| crystal | symmetry | system | method | remark | result |
|---|---|---|---|---|---|
| Ir2CoPt | R3m | - | DFT (r2SCAN) | - | net magnetization 0.5 μB per atom |
| NpAsS | P4/nmm | (100) surface, 9.5 Å film | DFT (PBEsol) | - | surface energy per unit area 1.3 J/m2 |
| RhNi4 | I4/m | (110) surface, 4.0 Å film | DFT (r2SCAN) | - | surface energy per unit area 2.6 J/m2 |
| (110) ScZrRuGa surface | P4mm | thickness t = 9.2 Å | r2SCAN+SOC | - | surface energy per unit area 1.8 J/m2 |
| Au12Cu3Zn | P4/mmm | - | MACE-MPA-0 (machine-learned potential) | - | G_VRH 25.93 GPa; polycrystalline Young's modulus (Hill) 72.95 GPa; single-crystal elastic constant C11 154.1 GPa; single-crystal elastic constant C12 118.9 GPa; single-crystal elastic constant C13 118.7 GPa; single-crystal elastic constant C33 153.3 GPa |
| InGaBAs3 | P1 | neutral In-on-Ga antisite (site 1 of 2), 24-atom cell, from the pure elements | DFT (r2SCAN) | - | ΔEf 0.2 eV |
| ferroelectric LiNbO3 | - | lanthanum-on-niobium substitution, 1 out of 8 | DFT (PBEsol) | - | total spin magnetic moment of the cell 2 μB; largest atomic spin magnetic moment 0.467 μB |
| ScCu2AlGa2 | Cccm | - | DFT (PBEsol) | doubtful: the cell and its end members may not have kept one structure | enthalpy of mixing ΔH_mix from the P6/mmm end members ScCu2Al3 and ScCu2Ga3 -13.64 meV/atom |